DFT results

[DFT-PBEsol] LiYAuAl (No. 216): elastic modulus C44 = 56.05 GPa, isotropic Poisson ratio (VRH) = 0.281, polycrystalline longitudinal elastic wave velocity vl = 4.503 km/s, aggregate shear-wave velocity VS = 2.487 km/s, Debye temperature (elastic) = 314.5 K
[MACE-MPA-0 (machine-learned potential)] ScZr3Sn2 (No. 115): elastic modulus C44 = 34.65 GPa, isotropic Poisson ratio (VRH) = 0.327, polycrystalline longitudinal elastic wave velocity vl = 4.379 km/s, aggregate shear-wave velocity VS = 2.223 km/s, Debye temperature (elastic) = 260.8 K
[PET-OMat-S (machine-learned potential)] HfPd2P2 (No. 164): elastic modulus C44 = 62.10 GPa, isotropic Poisson ratio (VRH) = 0.330, polycrystalline longitudinal elastic wave velocity vl = 4.997 km/s, aggregate shear-wave velocity VS = 2.515 km/s, Debye temperature (elastic) = 329.6 K
[DFT-PBEsol] CdZn3Se3Te (No. 156): elastic modulus C44 = 17.43 GPa, isotropic Poisson ratio (VRH) = 0.331, polycrystalline longitudinal elastic wave velocity vl = 3.865 km/s, aggregate shear-wave velocity VS = 1.944 km/s, Debye temperature (elastic) = 221.8 K
[SevenNet-l3i5 (machine-learned potential)] Cd2AlBiO6 (R3): elastic modulus C44 = 61.83 GPa, isotropic Poisson ratio (VRH) = 0.301, polycrystalline longitudinal elastic wave velocity vl = 5.391 km/s, aggregate shear-wave velocity VS = 2.876 km/s, Debye temperature (elastic) = 414.4 K
[PET-MAD-S 1.6 (machine-learned potential)] V3Mo2Pd (P4/mmm): elastic modulus C44 = 83.06 GPa, isotropic Poisson ratio (VRH) = 0.299, polycrystalline longitudinal elastic wave velocity vl = 5.824 km/s, aggregate shear-wave velocity VS = 3.121 km/s, Debye temperature (elastic) = 426.9 K
[DFT-PBEsol] NbMo3 (Fm-3m): elastic modulus C44 = 89.28 GPa, direction-averaged Drude plasma frequency = 7.734 eV, ⟨ρλ⟩ (orientational average) = 6.922 10⁻¹⁶ Ω m², isotropic Poisson ratio (VRH) = 0.310, polycrystalline longitudinal elastic wave velocity vl = 6.354 km/s, aggregate shear-wave velocity VS = 3.334 km/s
[PET-OMAD-S+D3(BJ) (machine-learned potential)] In7P2As3Sb2 (No. 160): elastic modulus C44 = 19.53 GPa, isotropic Poisson ratio (VRH) = 0.322, theoretical Vickers hardness (Hv, empirical model) = 3.398 GPa, polycrystalline longitudinal elastic wave velocity vl = 3.908 km/s, aggregate shear-wave velocity VS = 2.002 km/s, Debye temperature (elastic) = 219.4 K
[DFT-PBEsol] LaPdSb (F-43m): elastic modulus C44 = 30.24 GPa, isotropic Poisson ratio (VRH) = 0.316, polycrystalline longitudinal elastic wave velocity vl = 4.149 km/s, aggregate shear-wave velocity VS = 2.153 km/s, Debye temperature (elastic) = 243.4 K
[hybrid DFT (HSE06)] In3AlP2Sb2 (No. 156): elastic modulus C44 = 23.02 GPa, isotropic Poisson ratio (VRH) = 0.286, theoretical Vickers hardness (Hv, empirical model) = 4.228 GPa, polycrystalline longitudinal elastic wave velocity vl = 4.368 km/s, aggregate shear-wave velocity VS = 2.391 km/s, Debye temperature (elastic) = 259.3 K
[PET-OMat-S (machine-learned potential)] Ti5TaAu2 (No. 115): elastic modulus C44 = 64.50 GPa, isotropic Poisson ratio (VRH) = 0.276, polycrystalline longitudinal elastic wave velocity vl = 4.997 km/s, aggregate shear-wave velocity VS = 2.781 km/s, Debye temperature (elastic) = 359.5 K
[MACE-MPA-0 (machine-learned potential)] NiAuSn (No. 139): elastic modulus C44 = 13.22 GPa, isotropic Poisson ratio (VRH) = 0.399, polycrystalline longitudinal elastic wave velocity vl = 3.193 km/s, aggregate shear-wave velocity VS = 1.306 km/s, Debye temperature (elastic) = 168.6 K
[PET-OMAD-S (machine-learned potential)] Ca2MgTe3 (No. 164): elastic modulus C44 = 31.87 GPa, isotropic Poisson ratio (VRH) = 0.239, polycrystalline longitudinal elastic wave velocity vl = 4.130 km/s, aggregate shear-wave velocity VS = 2.418 km/s, Debye temperature (elastic) = 259.3 K
[PET-OMAD-S (machine-learned potential)] HgZn4S3Se2 (No. 160): elastic modulus C44 = 22.82 GPa, isotropic Poisson ratio (VRH) = 0.322, polycrystalline longitudinal elastic wave velocity vl = 4.267 km/s, aggregate shear-wave velocity VS = 2.186 km/s, Debye temperature (elastic) = 262.0 K
[PET-OMat-S (machine-learned potential)] Ta3Ti2 (No. 139) (remark: doubtful: it relaxed to a cell whose proportions differ from the given one's by over 8%): elastic modulus C44 = 36.58 GPa, isotropic Poisson ratio (VRH) = 0.392, polycrystalline longitudinal elastic wave velocity vl = 3.921 km/s, aggregate shear-wave velocity VS = 1.656 km/s, Debye temperature (elastic) = 213.6 K
[SevenNet-l3i5 (machine-learned potential)] Ba3La4O9 (No. 155): elastic modulus C44 = 24.12 GPa, isotropic Poisson ratio (VRH) = 0.332, polycrystalline longitudinal elastic wave velocity vl = 4.747 km/s, aggregate shear-wave velocity VS = 2.383 km/s, Debye temperature (elastic) = 292.5 K
[MACE-MPA-0 (machine-learned potential)] Mg2ScNi3 (No. 123): elastic modulus C44 = 52.27 GPa, isotropic Poisson ratio (VRH) = 0.300, polycrystalline longitudinal elastic wave velocity vl = 5.329 km/s, aggregate shear-wave velocity VS = 2.850 km/s, Debye temperature (elastic) = 386.5 K
[PET-MAD-S 1.6 (machine-learned potential)] Zr3ScV4Ge4 (No. 107): elastic modulus C44 = 80.04 GPa, isotropic Poisson ratio (VRH) = 0.360, polycrystalline longitudinal elastic wave velocity vl = 5.242 km/s, aggregate shear-wave velocity VS = 2.450 km/s, Debye temperature (elastic) = 319.6 K
[DFT-PBEsol] MoZnAl2 (No. 119): elastic modulus C44 = 109.5 GPa, isotropic Poisson ratio (VRH) = 0.212, polycrystalline longitudinal elastic wave velocity vl = 6.865 km/s, aggregate shear-wave velocity VS = 4.152 km/s, Debye temperature (elastic) = 562.0 K
[PET-OMAD-S (machine-learned potential)] Ta2TiSiC4 (No. 156): elastic modulus C44 = 60.47 GPa, isotropic Poisson ratio (VRH) = 0.326, polycrystalline longitudinal elastic wave velocity vl = 6.159 km/s, aggregate shear-wave velocity VS = 3.128 km/s, Debye temperature (elastic) = 446.0 K
[PET-MAD-S 1.6 (machine-learned potential)] Ti3Mo3Ge2Si (No. 189): elastic modulus C44 = 86.17 GPa, isotropic Poisson ratio (VRH) = 0.301, polycrystalline longitudinal elastic wave velocity vl = 6.115 km/s, aggregate shear-wave velocity VS = 3.264 km/s, Debye temperature (elastic) = 435.9 K
[DFT-PBEsol] LiPtIn2 (No. 225): elastic modulus C44 = 62.39 GPa, isotropic Poisson ratio (VRH) = 0.341, polycrystalline longitudinal elastic wave velocity vl = 3.757 km/s, aggregate shear-wave velocity VS = 1.847 km/s, Debye temperature (elastic) = 239.0 K
[PET-OMat-S (machine-learned potential)] LuYRu2Si2 (No. 99): elastic modulus C44 = 41.05 GPa, isotropic Poisson ratio (VRH) = 0.271, polycrystalline longitudinal elastic wave velocity vl = 4.786 km/s, aggregate shear-wave velocity VS = 2.682 km/s, Debye temperature (elastic) = 333.2 K
[DFT-PBEsol] PdAgZnIn (F-43m): elastic modulus C44 = 48.95 GPa, isotropic Poisson ratio (VRH) = 0.422
[MACE-MPA-0 (machine-learned potential)] SnGe9 (I-4m2): elastic modulus C44 = 42.14 GPa, isotropic Poisson ratio (VRH) = 0.282, theoretical Vickers hardness (Hv, empirical model) = 5.151 GPa, polycrystalline longitudinal elastic wave velocity vl = 4.629 km/s, aggregate shear-wave velocity VS = 2.549 km/s, Debye temperature (elastic) = 291.5 K
[Stillinger-Weber (force field)] Cd3Hg3S4Te2 (P3m1): elastic modulus C44 = 22.87 GPa, isotropic Poisson ratio (VRH) = 0.307, polycrystalline longitudinal elastic wave velocity vl = 3.587 km/s, aggregate shear-wave velocity VS = 1.891 km/s, Debye temperature (elastic) = 208.5 K
[MACE-MPA-0 (machine-learned potential)] Nb3Ta2Mo4 (P-3m1): elastic modulus C44 = 112.2 GPa, isotropic Poisson ratio (VRH) = 0.368, polycrystalline longitudinal elastic wave velocity vl = 5.587 km/s, aggregate shear-wave velocity VS = 2.550 km/s, Debye temperature (elastic) = 332.8 K
[PET-OMAD-S (machine-learned potential)] TaTi3C2N2 (No. 139): elastic modulus C44 = 135.1 GPa, isotropic Poisson ratio (VRH) = 0.229, polycrystalline longitudinal elastic wave velocity vl = 7.803 km/s, aggregate shear-wave velocity VS = 4.628 km/s, Debye temperature (elastic) = 710.8 K
[DFT-PBEsol] MgYPdCu (No. 216): elastic modulus C44 = 22.82 GPa, direction-averaged Drude plasma frequency = 5.921 eV, ⟨ρλ⟩ (orientational average) = 9.721 10⁻¹⁶ Ω m², isotropic Poisson ratio (VRH) = 0.377, polycrystalline longitudinal elastic wave velocity vl = 4.284 km/s, aggregate shear-wave velocity VS = 1.902 km/s
[MACE-MPA-0 (machine-learned potential)] Sc3TiIr4 (No. 123) (remark: doubtful: it relaxed to a cell whose proportions differ from the given one's by over 8%): elastic modulus C44 = 78.23 GPa, isotropic Poisson ratio (VRH) = 0.360, polycrystalline longitudinal elastic wave velocity vl = 4.442 km/s, aggregate shear-wave velocity VS = 2.078 km/s, Debye temperature (elastic) = 274.2 K
[PET-OMat-S (machine-learned potential)] YAu2In2 (No. 139) (remark: doubtful: the cell is unstable against strain in DFT): elastic modulus C44 = 22.72 GPa, isotropic Poisson ratio (VRH) = 0.413
[MACE-MPA-0 (machine-learned potential)] CsKSe (No. 131): elastic modulus C44 = 8.03 GPa, isotropic Poisson ratio (VRH) = 0.277, polycrystalline longitudinal elastic wave velocity vl = 3.257 km/s, aggregate shear-wave velocity VS = 1.808 km/s, Debye temperature (elastic) = 166.4 K